Computed values

At the PBEsol ΔSCF on HSE06+D3(BJ) geometries level, a Hf atom (bonded to 5 O at 1.99 to 2.18 Å and 1 Hf at 3.56 Å; 2.0 Å from the defect's centre; 5.1 Å into the amorphous HfO2 from the interface) at an O vacancy (charge +1; spin moment 1 μB; 3.2 Å into the amorphous HfO2 from the interface) in a stack of amorphous HfO2 on monolayer WS2 (remark: atoms' shifts narrowly missed their lab check; one small model of the interface; the frozen core made Hf's shifts 21% too large in test molecules) shows a Hf 4f binding energy shift due to initial-state effects, relative to the line averaged over the interior of the amorphous HfO2 before the defect is introduced of 0.35 eV and a core-hole screening part of the hafnium 4f XPS peak shift from the mean position inside the defect-free amorphous HfO2 layer of -0.23 eV.